Computed values

Calculations on the gas-phase reaction NiCl2(cod) → NiCl(cod) + Cl (cod: 1,5-cyclooctadiene) with PBE0-D3(BJ) (remark: a ground state's spin is unsure) yield a Ni-L bond length in the reactant (L = leaving ligand, bound through Cl) of 2.181 Å, a total Wiberg-Mayer bond order to the leaving ligand of 0.47, a relaxed force constant of the dissociating bond of 166 N/m, a net Bader charge on the leaving group in the reactant of -0.64 e and an electronic dissociation energy to frozen fragments of 349 kJ/mol.